monoclinic HfTlS2Cl (P21/m) / DFT-PBEsol / formation energy per atom: -1.35 eV atom⁻¹
hexagonal NbTa2N3 (P63/mmc) / DFT-r2SCAN / formation energy per atom: -1.09 eV atom⁻¹
Rb2Sb2SSe3 (P1) / DFT-PBEsol / formation energy per atom: -0.68 eV atom⁻¹
tetragonal SnSr2O3F2 (P4/nmm) / SevenNet-l3i5 (machine-learned potential) / formation energy per atom: -2.78 eV atom⁻¹
orthorhombic IrTi5 (Cmmm) / SevenNet-l3i5 (machine-learned potential) / formation energy per atom: -0.36 eV atom⁻¹
LaPdNiZn (R3m) / MS2 (remark: doubtful: it includes the strain energy of another functional's geometry) / formation energy per atom: -0.48 eV atom⁻¹
Ta2Hf5 (I4/mmm) / PET-OMAD-S (machine-learned potential) / formation energy per atom: 0.09 eV atom⁻¹
tetragonal CrBa2SbSO5 (I4mm) / DFT-HSE06 / formation energy per atom: -1.96 eV atom⁻¹
monoclinic ordered Rb1.25K0.75S (Pm) / DFT (LDA) / formation energy per atom: -1.15 eV atom⁻¹
Zr2CSi (P63/mmc) / PET-OMAD-S (machine-learned potential) / formation energy per atom: -0.86 eV atom⁻¹
monoclinic Al7Ru (P2/m) / DFT-HSE06 / formation energy per atom: -0.20 eV atom⁻¹
WZ AlAs / PET-OMAD-S (machine-learned potential) / formation energy per atom: -0.43 eV atom⁻¹; vs experiment: AlAs (F-43m): formation enthalpy -27.8 kcal/mol (298 K)
tetragonal InLaTe (P4/nmm) / PET-OMat-S (machine-learned potential) / formation energy per atom: -1.02 eV atom⁻¹
half-Heusler BiPdSc / DFT (LDA) / formation energy per atom: -0.91 eV atom⁻¹
CsPbIrH6 (P3m1) / DFT-PBEsol / formation energy per atom: -0.19 eV atom⁻¹
tetragonal Ni2PtRuGe2 (P4mm) / DFT-PBEsol / formation energy per atom: -0.29 eV atom⁻¹
Ca4SnTe5 (I4/mmm) / DFT-r2SCAN / formation energy per atom: -1.58 eV atom⁻¹
monoclinic Bi3Sc3Cd3SeS2 (Cm) / SCAN (remark: doubtful: it includes the strain energy of another functional's geometry) / formation energy per atom: -0.58 eV atom⁻¹
orthorhombic Pb2Sn3S2Se3 (Imm2) / DFT (LDA) (remark: doubtful: it includes the strain energy of another functional's geometry) / formation energy per atom: -0.49 eV atom⁻¹
tetragonal Ni2ScSi2 (I4/mmm) / SevenNet-l3i5 (machine-learned potential) / formation energy per atom: -0.81 eV atom⁻¹
monoclinic In3Tl2P3S3 (Pm) / PBEsol+D3 / formation energy per atom: -0.22 eV atom⁻¹
tetragonal Zn4Co3Rh (P4/mmm) / DFT-HSE06 (remark: doubtful: the cell isn't fully relaxed) / formation energy per atom: -0.22 eV atom⁻¹
pseudocubic Si3P4 (P-43m) / DFT (LDA) / formation energy per atom: -0.14 eV atom⁻¹
tetragonal ordered Hf0.5Zr0.5SiAs (P4mm) / vdW-DF-cx / formation energy per atom: -0.80 eV atom⁻¹
cubic Sr4NaB3N6 (Im-3m) / DFT-r2SCAN / formation energy per atom: -1.30 eV atom⁻¹
tetragonal Sc2CuLiSe4 (I-42m) / OFR2 / formation energy per atom: -1.26 eV atom⁻¹
rhombohedral Sc2CuO (R3m) / r2SCAN+rVV10 / formation energy per atom: -1.56 eV atom⁻¹
cubic YBiF6 (Fm-3m) / DFT-r2SCAN / formation energy per atom: -3.44 eV atom⁻¹
cubic SnV3N (Pm-3m) / PET-OMAD-S (machine-learned potential) / formation energy per atom: -0.70 eV atom⁻¹
monoclinic Sn3Si4C3 (Cm) / DFT (LDA) / formation energy per atom: 0.39 eV atom⁻¹
orthorhombic Li2CsF3 (Immm) / DFT-PBEsol / formation energy per atom: -2.81 eV atom⁻¹
double half-Heusler InNi2Ti2Sb / r2SCAN+rVV10 / formation energy per atom: -0.56 eV atom⁻¹